* PtCuSb(001) surface [Cmce], film thickness 6.4 Å: PBEsol work function Φ 4.67 eV
* AlRh₂Ta [I4/mmm]: WC DOS within ~0.4 eV of E_F 0.480 states/eV per atom
* PdPt₂Fe₃, (101)-oriented film, ~10 Å thick ({301} of the parent tetragonal lattice), outermost Pt replaced by Ag: LDA DOS within ~0.2 eV of E_F 0.869 states/eV per atom, spin polarization near E_F -54.96 %, largest local magnetic moment (spin contribution) 2.919 μB
* Li2NiO2 [P-3m1], (0001) surface, 4.9 Å film: HSE06 (remark: doubtful: two programs disagree under PBEsol) calculated energy gap 3.05 eV